crystal & functional & remark & binding energy of the free neutral atom to the sheet (positive if bound) [eV] \\
\hline
Pd adatom on a freestanding 2H-MoTe2 monolayer & r²SCAN+rVV10 & not checked against measurements & 2.88 \\
Mg adatom on a freestanding 2H-WSe2 monolayer & rev-vdW-DF2 & not checked against measurements & 0.27 \\
an adatom of Ti on free-standing monolayer phosphorene & rev-vdW-DF2 & the same atoms are lower as another defect; not checked against measurements & 3.73 \\
interstitial Cl inside the layer of free-standing monolayer BiOCl & HSE & the same atoms are lower as another defect; not checked against measurements & -3.30 \\
Li adatom on a freestanding 2H-MoSe2 monolayer & HSE & depends on the cell's size; not checked against measurements & 1.49 \\
single N adatom on a freestanding 1T-HfS2 monolayer & HSE & the same atoms are lower as another defect; not checked against measurements & 1.50 \\
single Al adatom on a freestanding 1T-PtSe2 monolayer & r²SCAN+rVV10 & depends on the cell's size; the same atoms are lower as another defect; not checked against measurements & 2.57 \\
single Ti atom adsorbed on free-standing pentagonal PdSe2 monolayer & rev-vdW-DF2 & not checked against measurements & 5.70 \\
adatom of W on free-standing monolayer WS2 (2H) under 2% biaxial compression & r²SCAN+rVV10 & the same atoms are lower as another defect; not checked against measurements & 1.35 \\
isolated Au adatom on an unsupported hBN monolayer & r²SCAN+rVV10 & not checked against measurements & 0.55 \\
H_ad on free-standing puckered single-layer SnSe & r²SCAN+rVV10 & not checked against measurements & 1.17 \\
Au_ad on free-standing puckered single-layer SnS & rev-vdW-DF2 & not checked against measurements & 1.60 \\
an adatom of Mo on free-standing monolayer MoS2 (2H) under 2% biaxial compression & rev-vdW-DF2 & the same atoms are lower as another defect; not checked against measurements & 1.34 \\
an adatom of Zr on free-standing monolayer 1T-ZrS2 & HSE & not checked against measurements & 5.30 \\
Al adatom defect in free-standing monolayer GaSe & HSE & not checked against measurements & 0.66 \\
adatom of S on the S face on free-standing monolayer MoSSe (Janus 2H) & HSE & not checked against measurements & 1.68 \\
single Zr adatom on a freestanding 1T-ZrSe2 monolayer & rev-vdW-DF2 & depends on the cell's size; not checked against measurements & 5.88 \\
an adatom of Y on free-standing monolayer 1T-SnS2 & rev-vdW-DF2 & depends on the cell's size; not checked against measurements & 6.27 \\
single Cl adatom on a freestanding 1T-HfSe2 monolayer & rev-vdW-DF2 & depends on the cell's size; not checked against measurements & 1.66 \\
single O atom adsorbed on free-standing pentagonal PdS2 monolayer & r²SCAN+rVV10 & not checked against measurements & 3.90 \\
F adatom defect in free-standing monolayer InSe & HSE & the same atoms are lower as another defect; not checked against measurements & 2.12 \\
W_i (within the layer) in free-standing monolayer WSSe (Janus 2H) & rev-vdW-DF2 & the same atoms are lower as another defect; not checked against measurements & 3.06 \\